Simulation summary

fcc Cu bicrystal with substitutional Mn at its Σ5 (310)[001] symmetric tilt boundary, boundary decorated with one Mn atom per 0.20 nm², elongated along its normal at 0 K with the cross-section held fixed, bicrystal cell of 40 sites, smallest width 3.6 Å, interboundary distance 12 Å, strain computed from the undecorated bicrystal's length
functional: DFT (r2SCAN)
remark: not fully relaxed
maximum void radius under 21% tensile strain, atomic radii not subtracted: 2.9 Å
largest shear offset between neighbouring atoms at 21% strain: 1.2 Å

Σ5 symmetric tilt grain boundary in fcc Ir with boundary plane (310) and tilt axis [001], pulled perpendicular to the grain boundary at 0 K, cross-sectional lattice fixed, 44 sites, minimum width 3.9 Å, boundaries spaced 14 Å, plane waves to 450 eV, strain counted from the clean bicrystal
functional: DFT (r2SCAN)
remark: not fully relaxed
maximum void radius under 18% tensile strain, atomic radii not subtracted: 3.2 Å
largest shear offset between neighbouring atoms at 18% strain: 3.4 Å

Ga substituting for Al at the Σ5 (210)[001] symmetric tilt grain boundary in fcc Al, one Ga atom per 0.18 nm² of boundary, pulled along its normal at 0 K with the lateral lattice held, 32-site bicrystal 4.0 Å across at its narrowest with boundaries 15 Å apart, strain counted from the clean bicrystal's length
functional: DFT (r2SCAN)
remark: not fully relaxed
maximum void radius under 18% tensile strain, atomic radii not subtracted: 3.5 Å
largest shear offset between neighbouring atoms at 18% strain: 2.8 Å